Computed values

When monoclinic P21/c HfO2 doped with 6.25% Ti on the cation sites (fully relaxed, single Hf30Ti2O64 SQS) is calculated with DFT-r2SCAN (remark: not checked against measurements), the smallest of the three pseudocubic lattice parameters is 5.096 Å, the second-longest pseudocubic lattice parameter is 5.163 Å and the longest pseudocubic lattice constant is 5.286 Å.